crystal	space group	case	functional	formation energy of a close antisite pair [eV]
olivine ZnLi<sub>2</sub>Br<sub>4</sub>	-	Li–Zn antisite pair, charge: 0	DFT (r2SCAN)	0.60
LiNbO3-type TaLiO<sub>3</sub>	-	Li–Ta antisite pair, charge: 0	DFT (r2SCAN)	2.20
ZnMgSe<sub>2</sub>	Pmn2<sub>1</sub>	Mg–Zn antisite pair, charge: 0	r2SCAN+rVV10	0.02
alpha-ZnSO<sub>4</sub>	-	O–S antisite pair, charge: 0	DFT (r2SCAN)	9.65
HgZnTe2	I-42d	Hg and Zn on each other's sites, charge: 0	r2SCAN+rVV10	0.11
orthorhombic Fe<sub>3</sub>B	-	B–Fe antisite pair, charge: 0	DFT (r2SCAN)	2.44
Ga<sub>5</sub>Y<sub>3</sub>O<sub>12</sub> garnet	-	Ga–Y antisite pair, charge: 0	DFT (r2SCAN)	2.82
hexagonal Sb<sub>2</sub>Te	-	Sb–Te antisite pair, charge: 0	r2SCAN+rVV10	0.21